Computed values

According to HSE06 hybrid DFT, BaO (baria) (space group #221) (with the lattice vectors of SrO) has a computed band-gap energy of 2.96 eV. When unstrained BaO (rocksalt, Fm-3m) is measured, the band gap is 4.0 eV.